[r2SCAN+rVV10] cubic V3W5 (space group Im-3m): electronic DOS in a window of about ±0.2 eV centered on the Fermi energy = 0.546 states/eV per atom
[WC] trigonal CuAu (space group P-3m1), with the lattice vectors of PtAu: electronic DOS in a window of about ±0.2 eV centered on the Fermi energy = 0.314 states/eV per atom, Fermi-surface average of vF = 10.49 10⁵ m/s
[PBEsol+SOC] orthorhombic MnPd2 (space group Immm) (remark: not the ground state): electronic DOS in a window of about ±0.2 eV centered on the Fermi energy = 0.710 states/eV per atom, highest spin moment of any atom = 3.872 μ_B, largest magnitude of the atomic orbital moment μL = 0.018 μ_B; vs measured: MnPd2 (orthorhombic, Pnma): ordered moment = 4 μB (powder, for Mn, sample with 32 at% Mn, neutron diffraction)
[PBEsol] rhombohedral VSiC2 (space group R3m), with the lattice vectors of MoSiC2: electronic DOS in a window of about ±0.2 eV centered on the Fermi energy = 0.583 states/eV per atom, Fermi-surface average of vF = 2.282 10⁵ m/s, isotropically averaged Drude plasma energy = 3.055 eV, ab-plane unscreened plasma frequency = 2.936 eV, Drude plasma energy ħω_p along the c axis = 3.280 eV, ρ0λ averaged over transport directions = 14.36 10⁻¹⁶ Ω m²
[r²SCAN] monoclinic Hf2Pt2ZnHg (space group C2/m), (001) in-plane biaxial strain of -0.8%: electronic DOS in a window of about ±0.2 eV centered on the Fermi energy = 0.334 states/eV per atom, energy relative to the unstrained structure = 2.061 meV atom⁻¹, average in-plane normal stress (+ tensile, − compressive) = -2.255 GPa
[r²SCAN] hexagonal TiGaB (space group P-6m2): electronic DOS in a window of about ±0.2 eV centered on the Fermi energy = 0.147 states/eV per atom, Hill shear modulus = 106.1 GPa, E_Hill = 262.1 GPa, second-order elastic constant C11 = 331.6 GPa, second-order elastic constant C12 = 163.0 GPa, second-order elastic constant C13 = 71.46 GPa
[HSE06] Ta3NbNi2 (space group Fmm2): electronic DOS in a window of about ±0.2 eV centered on the Fermi energy = 0.760 states/eV per atom
[PBEsol+SOC] trigonal Fe7Al2 (space group P-3m1): electronic DOS in a window of about ±0.2 eV centered on the Fermi energy = 0.898 states/eV per atom, highest spin moment of any atom = 2.268 μ_B, largest magnitude of the atomic orbital moment μL = 0.062 μ_B
[HSE06] tetragonal MnCo2Ga3 (space group P4/mmm), (110) in-plane biaxial strain of -2.4%: electronic DOS in a window of about ±0.2 eV centered on the Fermi energy = 0.256 states/eV per atom, spin polarization near the Fermi level = -15.18 %, highest spin moment of any atom = 4.177 μ_B, energy relative to the unstrained structure = 28.73 meV atom⁻¹, average in-plane normal stress (+ tensile, − compressive) = -9.081 GPa
[PBEsol] Heusler MnCo2Sn, uniaxial strain ∥ [110]: -3%: electronic DOS in a window of about ±0.2 eV centered on the Fermi energy = 0.327 states/eV per atom, Fermi-surface average of vF = 5.310 10⁵ m/s, spin polarization near the Fermi level = 82.86 %, highest spin moment of any atom = 3.121 μ_B, energy relative to the unstrained structure = 8.569 meV atom⁻¹, uniaxial tensile stress (negative in compression) = -7.110 GPa; vs measured: unstrained MnCo2Sn (L2_1, Fm-3m): ordered moment = 3.6 μB (for Mn)
[LDA] fluorite-type AuAl2, (001) in-plane biaxial strain of +2.4%: electronic DOS in a window of about ±0.2 eV centered on the Fermi energy = 0.303 states/eV per atom, Fermi-surface average of vF = 10.59 10⁵ m/s, energy relative to the unstrained structure = 8.126 meV atom⁻¹, average in-plane normal stress (+ tensile, − compressive) = 3.315 GPa
[HSE06] monoclinic TiAl2 (space group P2/m): electronic DOS in a window of about ±0.2 eV centered on the Fermi energy = 0.351 states/eV per atom